| crystal | space group | case | method | remark | result |
|---|---|---|---|---|---|
| 2H-tungsten(IV) selenide | - | neutral selenium-on-tungsten antisite defect, 24-atom simulation cell, +1% equibiaxial strain parallel to (0001) | HSEsol | doubtful | total spin moment ms of the cell 0.500 Bohr magnetons; largest single-site spin moment (m_max) 0.095 Bohr magnetons |
| GeSi2 | P3m1, #156 | arsenic dopant on a silicon site (next to 4 Si), 1 of 16 replaced | DFT (LDA) | doubtful: the moment doesn't fit the electron count, so bands are partly filled on this k-mesh | total spin moment ms of the cell 0.524 Bohr magnetons; largest single-site spin moment (m_max) 0.031 Bohr magnetons |
| HfGeO4 | I41/a | Al substituting for Ge, 1 in 4 | DFT-PBE | - | total spin moment ms of the cell 1 Bohr magnetons; largest single-site spin moment (m_max) 0.104 Bohr magnetons |
| Ge2Sn3SiN8 | Pm, #6 | indium dopant on a tin site (site 2 of 3), 1 of 6 replaced | DFT-PBEsol | doubtful | total spin moment ms of the cell 0.494 Bohr magnetons; largest single-site spin moment (m_max) 0.137 Bohr magnetons |
| Th2N2Se | I4/mmm, #139 | bromine dopant on a selenium site, 1 of 5 replaced | DFT-r2SCAN | doubtful: the moment doesn't fit the electron count, so bands are partly filled on this k-mesh | total spin moment ms of the cell 0.875 Bohr magnetons; largest single-site spin moment (m_max) 0.019 Bohr magnetons |
| ordered Mg0.5Zn0.5O | Pm, #6 | neutral zinc monovacancy (site 2 of 3), 24-site supercell | vdW-DF | - | total spin moment ms of the cell 2 Bohr magnetons; largest single-site spin moment (m_max) 0.505 Bohr magnetons |
| Ti2ZrBa3O9 | Cmm2, #35 | neutral oxygen monovacancy (next to 1 Ti and 1 Zr), 30-site supercell | DFT-PBE | doubtful: the moment doesn't fit the electron count, so bands are partly filled on this k-mesh | total spin moment ms of the cell 1.506 Bohr magnetons; largest single-site spin moment (m_max) 0.523 Bohr magnetons |
| YCoGa5 | P4/mmm | neutral Co interstitial, 28-atom cell | DFT-PBEsol | doubtful | total spin moment ms of the cell 0.594 Bohr magnetons; largest single-site spin moment (m_max) 0.435 Bohr magnetons |
| Mg2AsI | R3m, #160 | neutral arsenic monovacancy, 28-site supercell | DFT-PBE | doubtful: the moment doesn't fit the electron count, so bands are partly filled on this k-mesh | total spin moment ms of the cell 0.750 Bohr magnetons; largest single-site spin moment (m_max) 0.019 Bohr magnetons |
| SnGe2SiO8 | C2 | Sb substituting for Ge, 1 in 4 | rSCAN | - | total spin moment ms of the cell 1 Bohr magnetons; largest single-site spin moment (m_max) 0.235 Bohr magnetons |
| GaInSeTe | P-6m2, #187 | tin dopant on a gallium site, ε_biaxial = -0.5%, strain plane (0001) in the ordered-cell basis, doping level 1/8 | PBE+D3(BJ) | doubtful: the moment doesn't fit the electron count, so bands are partly filled on this k-mesh | total spin moment ms of the cell 0.666 Bohr magnetons; largest single-site spin moment (m_max) 0.085 Bohr magnetons |
| zinc orthosilicate-II | - | neutral silicon monovacancy, 28-site supercell | DFT-PBEsol | - | total spin moment ms of the cell 4 Bohr magnetons; largest single-site spin moment (m_max) 0.663 Bohr magnetons |
| alpha-trigermanium tetranitride | - | carbon dopant on a nitrogen site (site 3 of 4), 1 of 16 replaced | DFT-PBE | - | total spin moment ms of the cell 1 Bohr magnetons; largest single-site spin moment (m_max) 0.846 Bohr magnetons |
| Al4Te2SeS | P3m1, #156 | tin dopant on an aluminum site (site 2 of 4), 1 of 16 replaced | PBEsol+D3 | doubtful | total spin moment ms of the cell 0.082 Bohr magnetons; largest single-site spin moment (m_max) 0.015 Bohr magnetons |
| ZnWO4 | P2/c | neutral W-on-Zn antisite, 24-atom cell | DFT-PBE | doubtful: the moment doesn't fit the electron count, so bands are partly filled on this k-mesh | total spin moment ms of the cell 3.33 Bohr magnetons; largest single-site spin moment (m_max) 1.500 Bohr magnetons |
| KBr (potassium bromide) | R-3m, #166 | tellurium dopant on a bromine site, doped at 1 in 16, biaxially strained by -2.4% in the (111) plane | DFT-PBE | - | total spin moment ms of the cell 1 Bohr magnetons |